DFT results

At the r2SCAN+rVV10 level, the (0 1 0) CsCuScTe3 surface (space group Cmcm) shows a surface energy of 0.33 J/m². According to r2SCAN+rVV10, the (2 1 1) Bi2Sb surface (space group I4/mmm) has a surface energy of 0.42 J/m². At the r2SCAN level, the (1 1 -1) Sr3Bi4O9 surface (space group Cc) shows a surface energy of 0.51 J/m². At the r2SCAN level, the (01-12) LaAlTiSnO6 surface (space group R3) shows a surface energy of 0.98 J/m². According to r2SCAN+rVV10, the (100) surface of Er3BiMgSe3 (space group Pm-3m) has a surface energy of 0.52 J/m². According to r2SCAN, the (1 1 0) RaPbF6 surface (space group Cmme) has a surface energy of 0.31 J/m². At the r2SCAN level, the (0 1 1) ordered Na0.5Li1.5BeF4 surface (space group Ima2) shows a surface energy of 0.38 J/m². At the r2SCAN level, the (1 1 0) PtAsP surface (space group P213) shows a surface energy of 1.67 J/m².